Calculated properties

CaZr2N3 in P-3m1 (wavelength: 633, thickness: 10) was studied in PBEsol, from the optical spectrum, where its plasma frequency of the conduction electrons equals 4.36 eV.